[DFT-r2SCAN] lithium disilicate (Li2Si2O5) in Ccc2 (remark: with a line 95% as strong at 1016 cm⁻¹): position of the strongest infrared absorption line in the range 770 to 1250 cm⁻¹ = 934 cm⁻¹
[r²SCAN+rVV10] NaCaAs in Pnma: total (electronic + ionic) dielectric constant = 16.0
[DFT-PBE] Ba4CdSn6 in P-6m2: volume = 37.3 Å3/atom
[DFT-r2SCAN] LiZn2BO4 in Pmn21: electron DOS mass = 0.41 mₑ, smallest principal value of the conduction-band effective mass tensor = 0.40 mₑ, heaviest principal electron mass = 0.43 mₑ, CB to CB+1 separation ΔE at the CBM k-point = 3.38 eV, hole density-of-states effective mass = 2.38 mₑ, effective hole mass mh* along the direction of smallest mass = 1.68 mₑ
[the Bethe-Salpeter equation (on r²SCAN's bands)] TiOBr2 in Imm2: lowest singlet exciton binding energy from the Bethe–Salpeter equation = 0.712 eV, splitting between the lowest singlet and the lowest bright exciton = 365 meV, total oscillator strength density of the lowest-lying bright exciton = 0.57 per nm³, oscillator strength f of the lowest-energy bright exciton, maximized over light polarization = 1.7 per nm³, singlet–triplet exchange splitting of the lowest exciton = 38.8 meV
[DFT-r2SCAN] CaPd2As2 in I4/mmm: r2SCAN electron-phonon resistivity at 300 K in the lowest-resistivity direction = 16.42 μΩ-cm
[r²SCAN+rVV10] Li2B3N3Br2 in P321: theoretical electronic band gap = 4.33 eV
[r²SCAN, for the best-conducting or the mean polarisation] ScRh4PtP in P4/mmm: Epl of the lowest plasmon mode (best-conducting or average polarization) = 20.76 eV
[PBEsol, at 300 K with vibrations] CaHg3 in Pm-3m: V(300 K) from PBEsol including phonons = 24.61 Å3/atom
[DFT-r2SCAN] NaVO2(OH)2 in C2: magnetization M = 0.00 Bohr magnetons per atom
[DFT-r2SCAN] Ba3Pd2Bi2S in P63/mmc: ratio of the second-smallest to the smallest plasma frequency = 13.9
[DFT-r2SCAN] sodium lanthanum sulfide (NaLaS2) in P63/mmc: formation energy = -2.10 eV atom⁻¹
[DFT-r2SCAN] PaCoC2 in Amm2: volumetric mass density = 10.74 g cm⁻³, energy relative to competing phases = 57 meV per atom, cohesive energy = 6.83 eV atom⁻¹, DOS at EF = 0.81 per eV per atom
[r²SCAN+rVV10] AlAsO3 in R-3: highest Γ-point phonon frequency without LO–TO splitting = 810 cm⁻¹, Raman shift of the strongest line from 120 to 400 cm⁻¹ = 262 cm⁻¹, Raman scattering efficiency of the strongest peak in the 120–400 cm⁻¹ range = 119.5 10⁻⁹ per cm and steradian, Raman efficiency summed over all non-longitudinal modes between 120 and 400 cm⁻¹ = 244.5 10⁻⁹ per cm and steradian, Raman area ratio A_peak/A_total (strongest peak within 120–400 cm⁻¹ over full spectrum) = 23 %
[DFT-r2SCAN] Li3Cu in Pm-3m: volume = 15.2 Å3/atom
[r²SCAN+rVV10] P2S in C2221: volume = 23.9 Å3/atom